{"compound": "WCl6 adsorbed on hydroxylated α-Al2O3(0001), with 15.3 bridging OH per nm²", "system": "coverage 0.73 per nm², intact", "method": "HSE06-D3//r2SCAN+rVV10", "remark": "not checked against measurements; the gap nearly closes, so it's sensitive to the cell and method", "E_ads (negative for stable adsorption) [eV]": -0.69}
{"compound": "CO2 adsorbed on α-cristobalite SiO2(101) with 2.4 OSiMe3 and 2.4 OH per nm²", "system": "coverage 0.61 per nm², intact", "method": "HSE06-D3//r2SCAN+rVV10", "remark": "not checked against measurements; one of several forms of this termination; at best metastable, as a reacted form is lower in r2SCAN+rVV10", "E_ads (negative for stable adsorption) [eV]": -0.35}
{"compound": "thiophene adsorbed on hydroxylated monoclinic HfO2(-111), with 2.3 terminal OH and 2.3 bridging OH per nm²", "system": "non-dissociative adsorption, θ = 0.76 nm⁻²", "method": "r2SCAN+rVV10", "remark": "not checked against measurements", "E_ads (negative for stable adsorption) [eV]": -0.87}
{"compound": "N₂H₄* on (CH₃)₃CN-precovered Mo(110), 1.7 (CH₃)₃CN nm⁻²", "system": "slab area 1.75 × 10⁻¹⁴ cm² per cell", "method": "rev-vdW-DF2", "remark": "this method missed its lab check on clean surfaces", "adsorption energy (negative values indicate binding) [eV]": -1.64}
{"compound": "HfCl₄ on the bare ruthenium (0001) surface", "system": "non-dissociative adsorption, θ = 0.99 nm⁻²", "method": "rev-vdW-DF2", "remark": "the same calculation in r2SCAN+rVV10 missed its lab check", "E_ads (negative for stable adsorption) [eV]": -2.47}
{"compound": "CH₂ adsorbed on clean Si(100)-(2×2), primitive cell, buckled dimers", "system": "non-dissociative adsorption, θ = 0.85 nm⁻²", "method": "HSE06-D3//r2SCAN+rVV10", "remark": "the same calculation in r2SCAN+rVV10 missed its lab check", "E_ads (negative for stable adsorption) [eV]": -4.86}